With mBEEF, we obtain for As3PV12 (Fm-3) an average DOS within approximately ±0.4 eV of the Fermi level of 0.703 states/eV per atom.
With DFT-r2SCAN, we obtain for a neutral Ru-on-B antisite defect (Ru_B) in BRu3Ta (Pm-3m) (supercell of 40 atoms) an average DOS within approximately ±0.4 eV of the Fermi level of 0.451 states/eV per atom.